We ran strained cells' stresses (r2SCAN+rVV10) on InSbSe [Pm, monoclinic] and found that its longitudinal modulus used as AMSET input is 36 GPa.

When a (111) slab of Ni12Fe3Nb [Im-3m, cubic] is calculated with r²SCAN, the E_vac − E_F is 4.94 eV.

We ran r²SCAN on PdCa3Si3 [C2/m, monoclinic] and found that its magnetic moment per atom is 0.00 μB per atom.

We ran r2SCAN+D4 on AuAsS [Pca2_1, orthorhombic] and found that its shear modulus μ is 20 GPa and its modulus of elasticity in tension is 53 GPa.

We ran HSE06 with spin-orbit coupling on stannite InZn2CuSe4 and found that its n-side electron DOS mass is 0.16 m₀ and its calculated minimum direct gap minus fundamental gap is 0.00 eV.

We ran DD-r2SCANH with spin-orbit coupling on GaMgAgSe3 [I-42d, tetragonal] and found that its calculated band gap is 2.37 eV.

When GdIrSi3 [I4mm] is calculated with r²SCAN, the max. atomic moment is 7.04 μ_B, the μ_0M is 0.00 T, the absolute value of the spin polarization at E_F is 0.00 % and the FM stabilisation energy against the most favourable competing order is -7 meV per magnetic atom.

We ran r2SCAN, with independent particles on CuAu-type BiNa and found that its extinction coefficient k of the film at 248 nm is 1.77 and its film refractive index at 248 nm is 1.15.

We ran r²SCAN on TiWC2 [R-3m] and found that its bulk modulus B_0 is 324 GPa.

We ran vdW-DF-cx on CuRuO4 [Cmmm] and found that its ΔH_f is -0.82 eV/atom.

When W7Ti [Im-3m, cubic] is calculated with r²SCAN, the bulk modulus B_0 is 295 GPa.

We ran r²SCAN on a (10-1) slab of SrGeO3 [P-1, triclinic] (remark: perhaps lowered by a distortion) and found that its E_surf is 0.68 J m⁻².

We ran Boltzmann equation in r2SCAN+U on V2S3O12 [P2_1/c, monoclinic] and found that its off-diagonal share of the phonon thermal conductivity at room temperature in an r2SCAN+U BTE calculation is 41.00 % and its mean phonon Γ/ω (r2SCAN+U, 300 K) is 3.7 %.

When GaLaOSe2 [Pca2_1, orthorhombic] is calculated with r2SCAN, at 300 K with vibrations, the mean atomic volume at room temperature (r²SCAN, lattice vibrations included) is 22.29 Å³ per atom.

When CdP4 [P2_1/c, monoclinic] is calculated with r2SCAN+rVV10, the mass density is 3.85 g/cm³, the E_compound − E_competing phases is -30 meV/atom and the cohesive energy is 3.24 eV/atom. Measurements on it find a density of 3.9 g/cm³ (monoclinic).

When Nb2O3 [C2/c, monoclinic] is calculated with linear response in r2SCAN, the EPC constant λ is 0.27.

We ran DD-r2SCANH on hibonite (Al12CaO19) and found that its E_g^dir − E_g (DD-r2SCANH) is 0.00 eV.

We ran HSE on Zn5K2As4 [Cmcm, orthorhombic] and found that its minimum vertical separation between the two lowest conduction bands near the CBM (HSE06, up to 5 eV) is 0.32 eV.

When Co4Ni7Cu [P-3m1] is calculated with r²SCAN, the bulk modulus B_0 is 217 GPa.

When spinel Ga2ZnO4 is calculated with DD-r2SCANH with spin-orbit coupling, the E_g^dir − E_g (DD-r2SCANH) is 0.19 eV.

We ran HSE on InCuTeS [I2_12_12_1, orthorhombic] and found that its calculated band gap is 0.81 eV.

When ZnHgSe2 [R3m, rhombohedral] is calculated with r2SCAN+rVV10, the bulk modulus B_0 is 59 GPa.

When Cr3GaMg2S8 [R-3m, rhombohedral] (temperature: 300, mass of: Ga, mass: 27.0) is calculated with Boltzmann equation in r2SCAN, with Ga's mass set to 27 (remark: without scattering by spins), the r2SCAN Boltzmann-transport lattice thermal conductivity κ_lat at room temperature, averaged over x, y and z, with the mass of one element artificially changed is 14.43 W/(m·K), the largest principal value of the r2SCAN BTE lattice thermal conductivity tensor at room temperature with the mass of one element artificially altered is 15.21 W/(m·K), the lowest directional κ_L at room temperature (r2SCAN, phonon BTE, mass of one element altered) is 12.88 W/(m·K), the ratio of κ_ph along the most conductive direction to that along the least conductive at room temperature with one element assigned a different mass (Boltzmann transport, r²SCAN meta-GGA) is 1.18, the r2SCAN BTE isotope-pure κ_ph at room temperature, averaged over directions, with one element assigned a different mass is 14.62 W/(m·K) and the BTE-calculated LTC along the a axis at room temperature using r2SCAN with one element assigned a different mass is 15.21 W/(m·K).

We ran r²SCAN on Nb2ZrMgO8 [P2, monoclinic] and found that its volume per atom is 11.6 Å³ per atom.